Cd3PbSnSe2Te3 (C2); PBEsol (remark: doubtful: the cell and its end members may not have kept one structure); mixing energy relative to Pb₄SnSe₂Te₃ and Cd₄SnSe₂Te₃ in the Imm2 structure 12.35 meV atom⁻¹
Cd3Pb5Sn2Se4Te6 (C2); HSE06 (remark: doubtful: it includes the strain energy of another functional's geometry); mixing energy relative to Pb₄SnSe₂Te₃ and Cd₄SnSe₂Te₃ in the Imm2 structure 12.99 meV atom⁻¹